DFT results

1. bare (0001) face of ruthenium, reaction [C2H5S]* + Ru(EtCp)2 → EtCp* + [C2H5S]Ru(EtCp) (Ru(EtCp)2 = bis(ethylcyclopentadienyl)ruthenium) at a full inhibitor layer of diethyl sulfide (bound by Et2S → C2H5S* + C2H5*; 2.5 per nm²), 1.57 nm² supercell: r2SCAN+rVV10 (remark: not checked against measurements) ΔE_rxn (separated reactants → adsorbed products) 1.32 eV, reaction energy from the separated reactants to the separated products 2.51 eV
2. reaction Al(acac)* → Al* + acac* on Al/Ir-terminated IrAl(110), acac: acetylacetonate: RPBE//rev-vdW-DF2 (remark: this method puts whole depositions too far uphill) energy of reaction with all species adsorbed separately 2.44 eV
3. the reaction C2H4* → CH2CH* + H* on W(110): RPBE//rev-vdW-DF2 (remark: not checked against measurements) energy of reaction with all species adsorbed separately -0.62 eV
4. a-Si3N4 with 4.3 NH2/nm² and 4.3 NH/nm², etch step (*N)2(*NH)Si(NH2) + HF(g) + HF(g) → (*N)(*NH)SiF(NH2) + *NH + HF(g) (HF breaking the Si-N back bond (to *N), with a second HF as the proton's relay), four-coordinate Si site, Si-N = 1.71/1.71/1.81/1.85 Å in the initial state, 1.81 Å bond dissociates, 1.16 nm² periodic cell: r2SCAN+rVV10 (remark: not checked against measurements; its edge-sharing tetrahedra may be unusually reactive; one patch of a glass that a learned potential made; one site of one small amorphous model; the surface is metastable, as it has a lower form) reaction energy from separated reactants to separated products -1.22 eV, energy of reaction from infinitely separated reactants to surface-bound products prior to desorption -1.81 eV
5. CH3N(CH3)CH2CH2NCH3* dissociation to CH3NCH2CHN(CH3)CH3* + H* on the NiSi(111) surface exposing both Ni and Si: optB88-vdW//rev-vdW-DF2 (remark: not checked against measurements) energy of reaction with all species adsorbed separately -0.45 eV
6. non-crystalline SiO2 with 4.1 surface OH groups per square nanometer, reaction O-H* + HfCl4 → O-HfCl3* + HCl at a full inhibitor layer of bis(dimethylamino)dimethylsilane (bound by SiMe2(NMe2)2 + H* → SiC4H12N* + C2H7N; 2.1 per nm²), less one molecule per cell,, 1.45 nm² supercell: ωB97M-V//r2SCAN+rVV10 (remark: not checked against measurements; one patch of a glass that a learned potential made; the reference layer relaxed to a lower form; the slab has a lower form) reaction energy from the separated reactants to the separated products -0.74 eV
7. Si36O75H6 model of amorphous SiO2 with a 1:6 OH-to-Si ratio, reaction Si-O + HF → Si-F + H-O of one molecule with one Si-O bond, single typical site: bond length 1.62 Å, Si under attack with 4 O neighbors, departing O with 2 Si neighbors and a bond angle of 142°: r2SCAN+rVV10 (remark: this method missed its lab check on reaction energies; the glass is a bond-switching model) reaction energy ΔE referenced to the isolated molecule and the bare glass, negative if favorable -0.18 eV
8. elementary step CH3NCH2* + O* → CH3NCH* + OH* on Mo(110): RPBE//rev-vdW-DF2 (remark: not checked against measurements) energy of reaction with all species adsorbed separately 0.51 eV
9. reaction Ti(N(CH3)2)* → Ti* + N(CH3)2* on Si-terminated TiSi(210) (axes b < c < a): r2SCAN+rVV10//rev-vdW-DF2 (remark: this method puts whole depositions too far uphill) energy of reaction with all species adsorbed separately 0.90 eV
10. the reaction cyclo[CH(SiCl2)CHCHCHCH]* → cyclo[CH(SiCl)CHCHCHCH]* + Cl* on Si-terminated PtSi(011) (axes b < a < c): RPBE//rev-vdW-DF2 (remark: not checked against measurements) energy of reaction with all species adsorbed separately -0.45 eV
11. SnO2(110) (rutile, fluorinated, terminal F: 4.7 nm⁻², bridging F: 4.7 nm⁻²), etch step *SnF + HCl(g) → *SnF-Cl + H (on 1 F) (HCl splitting its H-Cl bond), 1.29 nm² surface cell: r2SCAN+rVV10 (remark: not checked against measurements; other bonds change too; sensitive to the slab's thickness; the product isn't quite the equation's) reaction energy relative to the separated reactants 0.26 eV
12. amorphous SiOCN (hydrogen content 11 at.%, cell composition Si40O40N18C10H14), reaction Si-O + H2 → Si-H + H-O of one molecule with one Si-O bond, min. found across such bonds: r2SCAN on r2SCAN+rVV10 geometries (remark: the same calculation in r2SCAN+rVV10 missed its lab check on reaction energies; the glass is a bond-switching model) reaction energy ΔE referenced to the isolated molecule and the bare glass, negative if favorable 0.11 eV
13. the reaction Al(C2H5)2(CH3)* → Al(C2H5)(CH3)* + C2H5* on Al-terminated Al3Ta(110): RPBE//rev-vdW-DF2 (remark: this method puts whole depositions too far uphill) energy of reaction with all species adsorbed separately -0.12 eV
14. Si(100)-(2×1), with one H on each dimer atom, reaction Si-H* + SiMe3(NMe2) → Si-NMe2* + SiHMe3 (SiMe3(NMe2) = (dimethylamino)trimethylsilane), 1.18 nm² cell: rev-vdW-DF2//r2SCAN+rVV10 (remark: not checked against measurements) ΔE_rxn (separated reactants → adsorbed products) -0.32 eV, reaction energy from the separated reactants to the separated products -0.07 eV, desorption energy E_des of the gas-phase product 0.25 eV
15. SiBr3N(CH3)2* dissociation into SiBr2N(CH3)2* and Br* on the Si-terminated C49-TiSi2(021) surface (a < c < b): optB88-vdW//rev-vdW-DF2 (remark: not checked against measurements) energy of reaction with all species adsorbed separately -1.13 eV
16. elementary step IrF2* + H* → IrF* + HF* on Ir(111): optB88-vdW//rev-vdW-DF2 (remark: this method puts whole depositions too far uphill) energy of reaction with all species adsorbed separately -0.22 eV
17. bare (111) face of copper, reaction [C4H9S]* + Hf(OtBu)4 → OtBu* + [C4H9S]Hf(OtBu)3* (Hf(OtBu)4 = tetrakis(tert-butoxo)hafnium) at a full inhibitor layer of butanethiol (bound by BuSH → C4H9S* + ½ H2; 6.1 per nm²), 1.48 nm² supercell: optB88-vdW//r2SCAN+rVV10 (remark: not checked against measurements; a product has no bond to the surface, and might desorb; a surface atom is drawn up, over an unknown barrier) ΔE_rxn (separated reactants → adsorbed products) 1.37 eV, reaction energy from the separated reactants to the separated products 4.05 eV
18. the reaction SiBr2I* → SiBrI* + Br* on Si-terminated tetragonal WSi2(112): r2SCAN+rVV10//rev-vdW-DF2 (remark: not checked against measurements) energy of reaction with all species adsorbed separately -0.60 eV
19. the reaction CHCHCHCHCO* → CCHCHCHCO* + H* on Co(0001): r2SCAN+rVV10//rev-vdW-DF2 (remark: not checked against measurements; its magnetic state may differ from rev-vdW-DF2's) energy of reaction with all species adsorbed separately -0.05 eV
20. reaction Ti(N(CH3)2)* → Ti(CH3NCH2)* + H* on Al-terminated γ-TiAl(110): optB88-vdW//rev-vdW-DF2 (remark: this method puts whole depositions too far uphill) energy of reaction with all species adsorbed separately -0.33 eV
21. Rh(111): AlH2(acac)* -> AlH2* + acac*, acac: acetylacetonate: r2SCAN+rVV10//rev-vdW-DF2 (remark: this method puts whole depositions too far uphill; a bond is so stretched that an adsorbate may be little more than its pieces; the slab's lower magnetic state isn't used) energy of reaction with all species adsorbed separately 0.75 eV
22. surface reaction MoI* + H* → Mo* + HI* on the Si-terminated Mo3Si(110) surface: r2SCAN+rVV10//rev-vdW-DF2 (remark: this method puts whole depositions too far uphill) energy of reaction with all species adsorbed separately 1.87 eV
23. CHNH(ads) → CH(ads) + NH(ads) on Al-terminated theta-CuAl2(001): rev-vdW-DF2 (remark: not checked against measurements) energy of reaction with all species adsorbed separately -1.43 eV
24. amorphous Al2O3 with 7.2 OH per nm², reaction [C5H7O2]* + Mo(NMe2)4 → NMe2* + [C5H7O2]Mo(NMe2)3* (Mo(NMe2)4 = tetrakis(dimethylamido)molybdenum) at a full inhibitor layer of acetylacetone (enol) (bound by Hacac + OH* → C5H7O2* + H2O; 3.6 per nm²), less one molecule per cell,, 1.11 nm² cell: HSE06-D3(BJ)//r2SCAN+rVV10 (remark: not checked against measurements; one patch of a glass that a learned potential made; the slab has a lower form) ΔE_rxn (separated reactants → adsorbed products) 1.08 eV